Simulation summary

[GGA-PBEsol] Fe-Co-In compound Fe5Co6In [Immm, no. 71], +1.6% biaxial strain in the (001) plane, other dimensions held: DOS within ~0.4 eV of E_F = 0.816 states/eV per atom, spin polarization ratio near the Fermi energy = -57.50 %, largest atomic spin magnetic moment = 2.849 μB, strain energy = 8.030 meV/atom, mean biaxial stress (tension positive) = 6.808 GPa
[GGA-PBEsol] Au-Cu-Ag compound Au9CuAg2 [Cmmm, no. 65]: DOS within ~0.4 eV of E_F = 0.274 states/eV per atom
[r2SCAN+D3(BJ)] C2CuN2Se2 [C2/m, no. 12]: DOS within ~0.4 eV of E_F = 0.212 states/eV per atom, spin polarization ratio near the Fermi energy = -10.75 %, largest atomic spin magnetic moment = 0.266 μB
[r²SCAN] Ti3GaN2 [P63/mmc], at 5 GPa: DOS within ~0.4 eV of E_F = 0.457 states/eV per atom